Calculated properties

When the Ba-Pt-Au compound Ba2PtAu2 [C2/m, #12] is calculated with r2SCAN meta-GGA, the nearest neighbours (Pt–Au) is 2.75 Å and the nearest neighbours (Ba–Pt) is 3.23 Å. When C17H13NO4Ti [P21, #4] is calculated with r²SCAN+rVV10, the nearest neighbours (H–C) is 1.08 Å, the nearest neighbours (C–O) is 1.23 Å, the nearest neighbours (N–C) is 1.33 Å and the nearest neighbours (Ti–O) is 2.13 Å. We ran r²SCAN+rVV10 on zirconium titanium sulfide (ZrTiS4) [P-3m1, #164] and found that its nearest neighbours (Ti–S) is 2.45 Å and its nearest neighbours (Zr–S) is 2.54 Å. When the Ba-Ag-Zn compound BaAgZn2 [Cmcm, #63] is calculated with r2SCAN meta-GGA, the nearest neighbours (Ag–Zn) is 2.66 Å and the nearest neighbours (Ba–Ag) is 3.23 Å. We ran r2SCAN meta-GGA on titanium molybdenum iron boride (Ti2MoFe5B2) [P4/mbm, #127] and found that its nearest neighbours (Fe–B) is 2.05 Å, its nearest neighbours (Mo–Fe) is 2.44 Å and its nearest neighbours (Ti–B) is 2.51 Å. We ran r2SCAN meta-GGA on NbFe2B [Cmcm] and found that its nearest neighbours (Fe–B) is 2.13 Å and its nearest neighbours (Nb–B) is 2.44 Å. We ran r2SCAN meta-GGA on the Y-In-Sn compound Y2In9Sn [P4/mmm, #123] and found that its nearest neighbours (Y–In) is 3.24 Å, its nearest neighbours (In–In) is 3.27 Å and its nearest neighbours (In–Sn) is 3.28 Å. We ran r2SCAN meta-GGA on AgMo6Se4S4 [P1, #1] and found that its nearest neighbours (Mo–S) is 2.41 Å, its nearest neighbours (Mo–Se) is 2.51 Å and its nearest neighbours (Ag–Se) is 2.59 Å. We ran r2SCAN meta-GGA on bismuth rhodium oxide (Bi5Rh2O12) [C2/m, #12] and found that its nearest neighbours (Rh–O) is 1.97 Å and its nearest neighbours (Bi–O) is 2.33 Å. We ran r2SCAN meta-GGA on the Ca-Zn compound CaZn3 [Pnma, #62] and found that its nearest neighbours (Zn–Zn) is 2.55 Å and its nearest neighbours (Ca–Zn) is 2.95 Å. We ran r2SCAN meta-GGA on the Mg-Ni-Cu compound MgNiCu [Imma, #74] and found that its nearest neighbours (Cu–Cu) is 2.41 Å, its nearest neighbours (Ni–Cu) is 2.42 Å and its nearest neighbours (Mg–Ni) is 2.82 Å. When europium aluminum telluride (EuAl2Te4) [P4/nbm, #125] is calculated with r²SCAN+rVV10, the nearest neighbours (Al–Te) is 2.63 Å and the nearest neighbours (Eu–Te) is 3.45 Å. We ran r²SCAN+rVV10 on C2H7CuNO6P2 [P21/c, #14] and found that its nearest neighbours (H–O) is 1.02 Å, its nearest neighbours (N–H) is 1.03 Å, its nearest neighbours (H–C) is 1.09 Å, its nearest neighbours (P–O) is 1.50 Å and its nearest neighbours (Cu–O) is 1.93 Å. We ran r2SCAN meta-GGA on the Ru-Ir compound Ru2Ir [Cmcm, #63] and found that its nearest neighbours (Ru–Ir) is 2.65 Å. We ran r²SCAN+rVV10 on cesium thorium uranium sulfide (Cs2ThUS6) [Fm-3m, #225] and found that its nearest neighbours (U–S) is 2.55 Å, its nearest neighbours (Th–S) is 2.75 Å and its nearest neighbours (Cs–S) is 3.75 Å. When thallium uranium vanadium oxide (TlUV2O8) [P-3m1, #164] is calculated with r²SCAN+U, the nearest neighbours (V–O) is 1.61 Å, the nearest neighbours (U–O) is 2.14 Å and the nearest neighbours (Tl–O) is 3.04 Å. We ran r²SCAN+rVV10 on C6H4N2S3 [Cc] and found that its nearest neighbours (C–H) is 1.08 Å, its nearest neighbours (C–N) is 1.31 Å and its nearest neighbours (C–S) is 1.70 Å. We ran r²SCAN+U on barium magnesium tungsten fluoride (BaMgWF7) [P21/c, #14] and found that its nearest neighbours (Mg–F) is 1.91 Å, its nearest neighbours (W–F) is 2.04 Å and its nearest neighbours (Ba–F) is 2.62 Å. When the W-Rh-Pt compound WRhPt4 [Pmmm, #47] is calculated with r2SCAN meta-GGA, the nearest neighbours (Pt–Pt) is 2.68 Å, the nearest neighbours (W–Pt) is 2.74 Å and the nearest neighbours (Rh–Rh) is 2.77 Å. We ran r2SCAN meta-GGA on the Sc-Mg-Pt compound Sc2MgPt [P4/mmm, #123] and found that its nearest neighbours (Sc–Pt) is 2.85 Å and its nearest neighbours (Sc–Mg) is 3.11 Å. We ran r²SCAN+rVV10 on chromium tin sulfide (CrSnS3) [R-3, #148] and found that its nearest neighbours (Cr–S) is 2.40 Å and its nearest neighbours (Sn–S) is 2.46 Å. When the Sr-Y-In compound Sr4YIn5 [P4/mmm, #123] is calculated with r2SCAN meta-GGA, the nearest neighbours (Y–In) is 3.27 Å and the nearest neighbours (Sr–In) is 3.49 Å. We ran r2SCAN meta-GGA on the K-Au compound K2Au3 [Immm, #71] and found that its nearest neighbours (Au–Au) is 2.71 Å and its nearest neighbours (K–Au) is 3.36 Å. We ran r2SCAN meta-GGA on the Sc-Cr-Pt-Ga compound ScCrPt4Ga2 [P4/mmm, #123] and found that its nearest neighbours (Cr–Pt) is 2.72 Å, its nearest neighbours (Pt–Ga) is 2.72 Å and its nearest neighbours (Sc–Pt) is 2.77 Å. We ran r2SCAN meta-GGA on Ca2TeO5 [C2/c, #15] and found that its nearest neighbours (Te–O) is 1.89 Å and its nearest neighbours (Ca–O) is 2.33 Å. When cesium cadmium fluoride (Cs2Cd3F8) [C2/m, #12] is calculated with r2SCAN meta-GGA, the nearest neighbours (Cd–F) is 2.21 Å and the nearest neighbours (Cs–F) is 2.88 Å. When BaMgIn2Ga2 [P-3m1] is calculated with r2SCAN meta-GGA, the nearest neighbours (In–Ga) is 2.80 Å, the nearest neighbours (Mg–In) is 3.15 Å and the nearest neighbours (Ba–Ga) is 3.65 Å. When rubidium gold antimonide (RbAuSb) [Imma, #74] is calculated with r²SCAN+rVV10, the nearest neighbours (Au–Sb) is 2.63 Å and the nearest neighbours (Rb–Sb) is 3.67 Å. When barium silver phosphide (Ba2AgP2) [C2/m, #12] is calculated with r²SCAN+rVV10, the nearest neighbours (P–P) is 2.26 Å, the nearest neighbours (Ag–P) is 2.53 Å and the nearest neighbours (Ba–P) is 3.25 Å. We ran r2SCAN meta-GGA on the Sc-Ru-Zn compound ScRuZn [Imma, #74] and found that its nearest neighbours (Zn–Zn) is 2.50 Å, its nearest neighbours (Ru–Zn) is 2.58 Å and its nearest neighbours (Sc–Ru) is 2.99 Å. We ran r2SCAN meta-GGA on yttrium copper silicide (Y3Cu11Si4) [P63/mmc, #194] and found that its nearest neighbours (Cu–Si) is 2.35 Å and its nearest neighbours (Y–Si) is 2.88 Å. We ran r2SCAN meta-GGA on niobium tin boride (Nb5SnB2) [I4/mcm, #140] and found that its nearest neighbours (B–B) is 2.16 Å, its nearest neighbours (Nb–B) is 2.41 Å and its nearest neighbours (Nb–Sn) is 2.80 Å.